DFT results

- reaction Hf(CH3O)(MeCp)(CH3)* → Hf(CH3O)(CH3)* + (MeCp)* on Hf/N-terminated HfN(100): harmonic transition-state theory on optB88-vdW//rev-vdW-DF2 (remark: the same calculation in rev-vdW-DF2 missed its lab check on barriers) log10 of the rate constant of the forward reaction in s⁻¹ at 200 °C -1.8, log10 of the rate constant of the forward reaction in s⁻¹ at 300 °C 0.7, log10 of the rate constant of the forward reaction in s⁻¹ at 400 °C 2.5, common logarithm of the rate constant of the back reaction in s⁻¹ per site, at 300 °C and unit coverages 4.2
- F at the Rh/SiO2 coincidence phase boundary, (111) plane of Rh against the O-terminated (0001) plane of α-quartz SiO2, one solute atom per 0.81 nm², matched at 13:4 surface cells, rotated by 13.9°, SiO2 strained by -1.5% and -1.5%: RPBE (remark: the same calculation in r2SCAN missed its lab check; an idealized interface, with no sites tried inside the SiO2; a lower, rearranged form isn't counted; the fracture surfaces are metastable; the bare oxygen-rich face may have a lower form) Rice-Wang change in work of separation per solute atom, solute on the Rh fracture surface (negative if embrittling) -1.40 eV
- uncovered (110) face of tungsten, Si atom (bonded to 4 W of the surface) of reacted SiI4 (split into Si (on W) and 4 × I (on W)), coverage 0.88 per nm²: PBEsol ΔSCF on r2SCAN+rVV10 geometries (remark: not checked against measurements; other products may be lower) Si 2p3/2 BE shift from Si with 4 bonded I neighbors in SiI4 vapor (WF of the adsorbate-free surface added) -5.43 eV
- amorphous In-Zn oxide (In:Zn = 2:1), Zn atom (bonded to 4 O at 1.89 to 2.47 Å), defect-free, quenched sample 3: r²SCAN (remark: such values missed their lab check; a learned potential made the glass) nuclear quadrupole coupling constant C_Q of ⁶⁷Zn 47.7 MHz, EFG asymmetry parameter η 0.38
- amorphous In-Ga-Zn oxide (In:Ga:Zn = 3:1:1), 14 Zn atoms, defect-free, quenched sample 5: r²SCAN (remark: not checked against measurements; a learned potential made the glass) initial-state contribution to the zinc 1s binding-energy shift, averaged over the 12 atoms bonded to 4 O and referenced to the average of all zinc atoms -0.07 eV
- clean Ru(0001) single-crystal surface, ordered monolayer of the thiol C18H38S (R-SH → RS* + ½ H2, R = octadecyl), 3.97 molecules per nm², 1 per cell: rev-vdW-DF2 (remark: this kind of calculation missed its lab check; such changes were mostly too negative) overlayer-induced change in work function ΔW -1.54 eV
- bare monoclinic HfO2(-111) slab, one impact of a neutral 50 eV Ar atom, incident at 55° from the normal, on a line that passes 1.49 Å from O 0.6 Å below the top and 0.70 Å from Hf 0.9 Å below the top, slab at 0 K, at the moment of the greatest force on the projectile: PBEsol on r2SCAN geometries (remark: not checked against measurements; one trajectory, not a mean) relative potential energy (reference: substrate at rest, projectile far from the surface) 25.34 eV
- unsupported 6-cation-layer slab model of the (111) surface of cubic fluorite CeO2 (Fm-3m), 1×2 cell, bare: r2SCAN+rVV10 (remark: the same calculation in HSE06 missed its lab check; the k-mesh can miss a band edge) E_vac − E_VBM(bulk) averaged over both surfaces 6.68 eV
- SiF3-C6H5 cluster (modelling a low-k film, as deposited or after a plasma) undergoing Si-C bond cleavage by HF2⁻ in water, 3 further explicit waters, etchant at 1 mol/L, associative path: LC-ωPBE-D3(BJ)/SMD//B3LYP-D4 (remark: this method missed its lab check) ΔG‡(25 °C, largest rise from reactants or any earlier minimum) 92.8 kJ mol⁻¹, log10 of the Eyring rate constant per bond (s⁻¹) at 25 °C and 1 M etchant -3.5
- amorphous In-Ga-Zn oxide (In:Ga:Zn = 3:2:1), 15 O atoms (those within 4 Å of the defect) at an O vacancy holding one H (charge -1; as H on metal; the missing O was bonded to 2 In, 1 Ga and 1 Zn; nearest metals Ga at 1.6 Å, In at 2.1 Å, In at 2.2 Å, Zn at 2.9 Å and Zn at 3.0 Å): r²SCAN (remark: not checked against measurements; a learned potential made the glass; it may ionize in a larger cell; metals trap two of the electrons, and in HSE06 such forms are almost never as stable as charge +1; without the cell's charged background, about 0.2 eV higher per unit of positive charge) average initial-state O 1s BE shift vs. the same atoms in the defect-free cell -0.17 eV
- a single Ta adatom on Cu(100) under 1.5% of biaxial compression: RPBE (remark: not checked against measurements; functionals disagree on its spin) surface migration energy by the hopping mechanism, easiest direction 0.719 eV, exchange diffusion barrier with a surface atom 0.561 eV
- gas-phase abstraction Ru(chd)(CO)3 + Br → Ru(cyclo[CH2CHCHCHCHCH])(CO)3 + HBr, chd: 1,3-cyclohexadiene: ωB97M-V//ωB97X-D3(BJ) quantum tunnelling correction factor at 100 °C from the Eckart model for the highest transition state 1, quantum tunnelling correction factor at 200 °C from the Eckart model for the highest transition state 1, quantum tunnelling correction factor at 300 °C from the Eckart model for the highest transition state 1, quantum tunnelling correction factor at 400 °C from the Eckart model for the highest transition state 1
- non-crystalline Ga-Zn oxide of metal composition Ga:Zn = 1:2, Ga atom (with a share of the trapped electrons; neighbours O at 1.89, 1.89 and 2.06 Å; nearest metal Zn at 2.52 Å; 1.95 Å from the defect) at an O vacancy (charge 0; the missing O was bonded to 2 Ga and 1 Zn; nearest metals Zn at 1.5 Å, Ga at 1.9 Å, Ga at 2.4 Å, Zn at 3.2 Å and Zn at 3.4 Å): LAK on r2SCAN geometries (remark: such values missed their lab check; a learned potential made the glass) gallium-71 quadrupolar coupling C_Q 28.2 MHz, EFG asymmetry parameter η 0.84
- (22-41) twin boundary of TaN with the WC structure: r2SCAN + Landauer transport (remark: this method missed its lab check on pure metals' clean boundaries; sensitive to the cell, as the crystal has few channels) area-specific resistance 61.0 fΩ m², average electron reflection coefficient 67.6 %, G/A (Landauer) 0.01109 ×10¹⁵ S/m²
- 3C-SiC (F-43m, no. 216), W replacing Si (W(Si)), 3C polytype, charge +1, spin 1/2, about D2d symmetry, nucleus: Si with 4 C at 1.87 to 1.90 Å, 3.13 Å from the atom with the most spin, mean of 8 alike: PBEsol on HSE06 geometries (remark: not a gapped ground state in this method; the isotropic part lacks core polarization) Fermi-contact hyperfine coupling a for silicon-29 -39.0 MHz, ²⁹Si dipolar hyperfine coupling T (A∥ = a_iso + 2T) -2.38 MHz
- Ta2C (P-3m1, no. 164), Os diffusion by exchange with a vacancy, on Ta's site, paired with a vacancy of Ta: optB86b-vdW on r2SCAN geometries (remark: not checked against measurements) vacancy–solute binding energy, positive for attraction 0.38 eV